hydrolysis of Si(OSiH₃)₂F–OSiH₃ (a cluster mimicking SiO₂) at the Si–O bond promoted by H₃PO₄(aq), 3 additional explicit H₂O, etchant at 1 mol L⁻¹, associative reaction path | ωB97M-V/SMD//B3LYP-D4 (remark: this method missed its lab check) | G(INT2, adduct) − G(separated reactants) at 25 °C 56.0 kJ mol⁻¹